Formula  System  Theory  Remark  Result
amorphous InGaZnO$_{4}$ generated with a cooling rate of 3 K/ps  Zn atom (bonded to 4 O; 2.68 Å from the defect) at an O vacancy holding one H (charge -1; as H on metal; the missing O was bonded to 3 In; nearest metals In at 1.6 Å, In at 2.1 Å, In at 2.2 Å, Ga at 2.9 Å and Ga at 3.5 Å)  HSE06 on r2SCAN geometries  such values missed their lab check; a learned potential made the glass; metals trap two of the electrons, and in HSE06 such forms are almost never as stable as charge +1  ⁶⁷Zn quadrupole coupling constant (C_Q) -18.8 MHz
amorphous In-Zn oxide (In:Zn = 1:3)  Zn atom (bonded to 4 O at 1.90 to 2.10 Å), defect-free, quenched sample 2  r2SCAN with semicore states  such values missed their lab check; a learned potential made the glass  ⁶⁷Zn quadrupole coupling constant (C_Q) -27.9 MHz
amorphous In-Ga-Zn-O (In:Ga:Zn = 1:3:6)  Zn atom (bonded to 4 O; to 3 O without the defect; 3.53 Å from the defect) at an O vacancy holding one H (charge +1; as H on metal; the missing O was bonded to 1 Ga and 3 Zn; nearest metals Zn at 1.7 Å, Zn at 1.9 Å, Zn at 2.2 Å, Ga at 2.9 Å and Zn at 2.9 Å)  HSE06 on r2SCAN geometries  such values missed their lab check; a learned potential made the glass  ⁶⁷Zn quadrupole coupling constant (C_Q) 37.1 MHz
amorphous In-Ga-Zn-O (In:Ga:Zn = 2:1:1)  Zn atom (neighbours O at 1.89, 1.94 and 1.98 Å; H at 1.67 Å; nearest metal Zn at 2.99 Å; 1.67 Å from the defect) at an O vacancy holding one H (charge -1; as H on metal; the missing O was bonded to 3 In and 1 Zn; nearest metals Zn at 1.8 Å, In at 2.2 Å, In at 2.7 Å, In at 2.8 Å and In at 3.4 Å)  LAK on r2SCAN geometries  such values missed their lab check; a learned potential made the glass; it may ionize in a larger cell; metals trap two of the electrons, and in HSE06 such forms are almost never as stable as charge +1  ⁶⁷Zn quadrupole coupling constant (C_Q) 14.1 MHz; asymmetry η$_{Q}$ of the quadrupole coupling tensor 0.62
amorphous In-Ga-Zn oxide (In:Ga:Zn = 1:1:4)  Zn atom (bonded to 4 O; 3.86 Å from the defect) at interstitial H (charge +1; as a hydroxyl; nearest metals Ga at 2.5 Å, Zn at 2.5 Å, Zn at 2.5 Å, Zn at 2.6 Å and Zn at 2.9 Å)  HSE06 on r2SCAN geometries  such values missed their lab check; a learned potential made the glass  ⁶⁷Zn quadrupole coupling constant (C_Q) 16.7 MHz
amorphous ternary oxide containing gallium and zinc in a mole ratio of 1 to 2  Zn atom (bonded to 4 O; 3.54 Å from the defect) at an O vacancy (charge 0; the missing O was bonded to 2 Ga and 1 Zn; nearest metals Ga at 1.6 Å, Ga at 1.6 Å, Zn at 2.9 Å, Zn at 3.4 Å and Zn at 3.4 Å)  HSE06 on r2SCAN geometries  such values missed their lab check; a learned potential made the glass; includes a lasting rearrangement of the glass  ⁶⁷Zn quadrupole coupling constant (C_Q) 36.5 MHz
amorphous In-Ga-Zn-O (In:Ga:Zn = 4:2:3)  Zn atom (bonded to 3 O and 1 H; to 4 O without the defect; 1.75 Å from the defect) at interstitial H (charge -1; as H on metal; nearest metals Zn at 1.7 Å, Zn at 1.8 Å, In at 2.4 Å, In at 3.2 Å and Ga at 3.2 Å)  r²SCAN  such values missed their lab check; a learned potential made the glass; usually not the lowest form at this charge; includes a lasting rearrangement of the glass  ⁶⁷Zn quadrupole coupling constant (C_Q) 17.6 MHz; asymmetry η$_{Q}$ of the quadrupole coupling tensor 0.81
amorphous In-Ga-Zn oxide (In:Ga:Zn = 1:3:2)  Zn atom (bonded to 5 O; to 4 O without the defect; 3.79 Å from the defect) at an O vacancy (charge +2; the missing O was bonded to 1 In, 1 Ga and 1 Zn; nearest metals Zn at 1.7 Å, Ga at 2.0 Å, In at 2.3 Å, Ga at 2.6 Å and Ga at 2.8 Å)  r²SCAN  such values missed their lab check; a learned potential made the glass  ⁶⁷Zn quadrupole coupling constant (C_Q) 21.6 MHz; asymmetry η$_{Q}$ of the quadrupole coupling tensor 0.35
amorphous ternary oxide containing indium and zinc in a mole ratio of 1 to 1  Zn atom (bonded to 4 O; 3.58 Å from the defect) at interstitial H (charge -1; as a hydroxyl; nearest metals Zn at 2.5 Å, Zn at 2.5 Å, Zn at 2.6 Å, In at 2.6 Å and In at 2.6 Å)  HSE06 on r2SCAN geometries  such values missed their lab check; a learned potential made the glass; metals trap two of the electrons, and in HSE06 such forms are almost never as stable as charge +1; the sign means little, as η is near 1  ⁶⁷Zn quadrupole coupling constant (C_Q) -22.7 MHz